Computed values

DFT-LDA run on orthorhombic Si3GeSn2 in Imm2 finished: shear modulus (VRH average) = 44.28 GPa, Hill-averaged Young's modulus = 110.0 GPa, Voigt-Reuss-Hill Poisson ratio ν_VRH = 0.242, Vickers hardness (empirical model) = 6.687 GPa, longitudinal sound speed in the polycrystalline material = 5.335 km/s, polycrystalline shear wave velocity = 3.112 km/s
DFT (PBE) run on TaNb3N4 in Pmm2, +1.5% uniaxial strain along [010] (remark: doubtful) finished: m_e* = 0.50 m0
DFT (PBE) run on tetragonal Rb2Mg2SbBi in P4mm, under uniaxial strain of -2% in the [001] direction finished: mean atomic volume = 35.5 A^3/atom
rSCAN run on trigonal SbBP2 in P3m1, under 4.5 GPa finished: density of states within about 0.4 eV of the Fermi energy = 0.270 states/eV per atom
DFT (PBEsol) run on Sr2SnZrO6 in P4/mmm, at 12 GPa finished: calculated energy gap = 4.42 eV
DFT (PBEsol) run on 4H-SiC, biaxially strained by +4.5% in the (0001) plane, cell otherwise fixed finished: static dielectric constant = 11.2 [expt.: unstrained SiC (4H, P63mc): static permittivity 10.2]
DFT (PBEsol) run on YNbSe4 in P-4m2 finished: a = 4.563 angstrom, lattice parameter c = 6.804 angstrom, theoretical density = 5.833 g/cm3, mean nearest-neighbor separation = 2.684 angstrom
PET-OMat-S (machine-learned potential) run on orthorhombic ordered In0.5Ga0.5Te in I222, under uniaxial strain of +1% in the [100] direction finished: mean atomic volume = 31.4 A^3/atom
DFT (PBEsol) run on Mg2ZrTiO6 in I4/m finished: formation energy per atom = -2.84 eV atom⁻¹
optB88-vdW run on trigonal GaInBN3 in P3m1 finished: m_e* = 0.16 m0
HSE06@PBE run on AlGaAs2 in P-4m2, +0.8% biaxial strain in the (001) plane finished: calculated energy gap = 1.75 eV
DFT (PBEsol) run on Pb2ZrTiO6 in I4/m, +1.2% biaxial strain in the (001) plane finished: lattice strain perpendicular to the (001) planes = -0.884 %
DFT (PBE) run on tetragonal MnFe3 in P4/mmm finished: mean atomic volume = 11.3 A^3/atom
DFT (PBE) run on orthorhombic Sn2Zn2Se3Te in Pmmm finished: theoretical density = 6.039 g/cm3, mean nearest-neighbor separation = 2.851 angstrom, a = 4.155 angstrom, b-axis lattice constant = 5.731 angstrom, lattice parameter c = 8.461 angstrom, mean bond length between the Zn site and its 6 nearest neighbours = 2.934 angstrom
rev-vdW-DF2 run on NbWS4 in Cm, -4.5% uniaxial strain along [010] finished: calculated energy gap = 0.00 eV
DFT (PBEsol) run on hexagonal Ti12Cd2TlSn in P-6m2 finished: mean atomic volume = 17.4 A^3/atom